DFT results

Formula & Theory & Result \\
\hline
Al(C2H5)Cl2 adsorbed on Al-terminated Al3Ti(110) & rev-vdW-DF2 & closest Al(ads)–Ti(surf) contact 2.81 Å; nearest-neighbor distance from adsorbate Al to surface Al 2.97 Å; closest Cl(ads)–Al(surf) contact 2.33 Å; internal Al-C bond length of the adsorbate 1.99 Å; d(C–C) in the adsorbate 1.53 Å; r$_{max}$(Al–Cl), adsorbate-internal bonds 2.44 Å \\
AlFI on the γ-TiAl(110) surface terminated by Al & rev-vdW-DF2 & closest Al(ads)–Ti(surf) contact 2.59 Å; nearest-neighbor distance from adsorbate Al to surface Al 2.73 Å; closest F(ads)–Al(surf) contact 1.93 Å; internal Al-F bond length of the adsorbate 1.84 Å; internal Al-I bond length of the adsorbate 2.55 Å \\